[HSE] orthorhombic ordered Ba0.75Sr0.25O2 [Fmmm] (remark: doubtful: the cell and its end members may not have kept one structure): mixing energy relative to SrO2 and BaO2 in the Immm structure = 11.70 meV/atom